Calculated properties

r²SCAN+rVV10 predicts that copper(I) tetrachloroaluminate (CuAlCl4) (#112) has a net magnetic moment of 0.0 μB/atom.
rev-vdW-DF2 predicts that InGeTe3 (#148) has a net magnetic moment of 0.0 μB/atom.
DFT (r2SCAN) predicts that Li2PbMgO4 (#31) has a net magnetic moment of 0.0 μB/atom.
r²SCAN+rVV10 predicts that Y2CoSi2 (#12) has a net magnetic moment of 0.3 μB/atom.
DFT (r2SCAN) predicts that Sb5Se (#8) has a net magnetic moment of 0.0 μB/atom.
DFT (r2SCAN) gives MoGaGe (#43) a net magnetic moment of 0.0 μB/atom.
hybrid DFT (HSE06) gives sulvanite-type copper tantalum sulfide (#215) a net magnetic moment of 0.0 μB/atom.
hybrid DFT (HSE06) gives Mg2V2O7 (C2/c) a net magnetic moment of 0.0 μB/atom.